Calculations on cubic CoSbSn (space group F-43m, cubic) with r²SCAN yield an ε_2^inter(0.5 eV) of 47, an ε_2^inter(0.75 eV) of 32, an ε_2^inter(1 eV) of 22, an ε_2^inter(1.25 eV) of 16, an ε_2^inter(1.5 eV) of 17 and an ε_2^inter(2 eV) of 17.
Calculations on tetragonal BaIn₂MgZn (space group I-4m2, tetragonal) with r²SCAN yield an ε_2^inter(3 eV) of 12 and an ε_2^inter(5 eV) of 4.2.
Calculations on tetragonal La₂Mo₂N₅ (space group P4/mmm, tetragonal) with r²SCAN yield an ε_2^inter(0.5 eV) of 7.8, an ε_2^inter(0.75 eV) of 18, an ε_2^inter(1 eV) of 16, an ε_2^inter(1.25 eV) of 12, an ε_2^inter(1.5 eV) of 10 and an ε_2^inter(2 eV) of 12.
Calculations on orthorhombic HfPd₄Pt₃ (space group Immm, orthorhombic) with r²SCAN yield an ε_2^inter(3 eV) of 14 and an ε_2^inter(5 eV) of 8.2.
Calculations on rhombohedral Au₂Sb₃ (space group R-3m, rhombohedral) with r2SCAN+rVV10 yield an ε_2^inter(0.5 eV) of 144, an ε_2^inter(0.75 eV) of 80, an ε_2^inter(1 eV) of 58, an ε_2^inter(1.25 eV) of 47, an ε_2^inter(1.5 eV) of 43 and an ε_2^inter(2 eV) of 21.
With r²SCAN, we obtain for orthorhombic Ca₃Ge₃Pt₂ (space group Cmcm, orthorhombic) an ε_2^inter(0.5 eV) of 46, an ε_2^inter(0.75 eV) of 25, an ε_2^inter(1 eV) of 26, an ε_2^inter(1.25 eV) of 18, an ε_2^inter(1.5 eV) of 12 and an ε_2^inter(2 eV) of 12.
With r²SCAN, we obtain for monoclinic Bi₄Pt₂Rh (space group C2/m, monoclinic) an ε_2^inter(3 eV) of 14 and an ε_2^inter(5 eV) of 6.7.
Calculations on hexagonal Sn₃Ti₅ (space group P6₃/mcm, hexagonal) with r²SCAN yield an ε_2^inter(0.5 eV) of 51, an ε_2^inter(0.75 eV) of 31, an ε_2^inter(1 eV) of 30, an ε_2^inter(1.25 eV) of 30, an ε_2^inter(1.5 eV) of 36 and an ε_2^inter(2 eV) of 17.
With r²SCAN, we obtain for Ce2Ir5B2 (space group R-3m) an ε_2^inter(3 eV) of 20 and an ε_2^inter(5 eV) of 9.1.
Calculations on orthorhombic Ca₃Ga₈In₃ (space group Immm, orthorhombic) with r²SCAN yield an ε_2^inter(0.5 eV) of 108, an ε_2^inter(0.75 eV) of 56, an ε_2^inter(1 eV) of 38, an ε_2^inter(1.25 eV) of 28, an ε_2^inter(1.5 eV) of 26 and an ε_2^inter(2 eV) of 29.
Calculations on rhombohedral AgAu₂Ta (space group R3m, rhombohedral) with r²SCAN yield an ε_2^inter(0.5 eV) of 25, an ε_2^inter(0.75 eV) of 44, an ε_2^inter(1 eV) of 43, an ε_2^inter(1.25 eV) of 49, an ε_2^inter(1.5 eV) of 51 and an ε_2^inter(2 eV) of 20.
With r²SCAN, we obtain for Au5Zn4Ga (space group P4/mmm) an ε_2^inter(3 eV) of 8.5 and an ε_2^inter(5 eV) of 3.4.
With r²SCAN, we obtain for hexagonal InNi₂Si (space group P6₃/mmc, hexagonal) an ε_2^inter(3 eV) of 10 and an ε_2^inter(5 eV) of 11.
With r²SCAN, we obtain for hexagonal Al₃Ca₃NiSn₂ (space group P-62m, hexagonal) an ε_2^inter(0.5 eV) of 8.6, an ε_2^inter(0.75 eV) of 19, an ε_2^inter(1 eV) of 41, an ε_2^inter(1.25 eV) of 33, an ε_2^inter(1.5 eV) of 24 and an ε_2^inter(2 eV) of 24.
Calculations on tetragonal Bi₄Ni (space group P4/nbm, tetragonal) with r2SCAN+rVV10 yield an ε_2^inter(0.5 eV) of 92, an ε_2^inter(0.75 eV) of 66, an ε_2^inter(1 eV) of 57, an ε_2^inter(1.25 eV) of 41, an ε_2^inter(1.5 eV) of 39 and an ε_2^inter(2 eV) of 30.
With r²SCAN, we obtain for trigonal Mo₄Ti₂V₃ (space group P-3m1, trigonal) an ε_2^inter(3 eV) of 19 and an ε_2^inter(5 eV) of 14.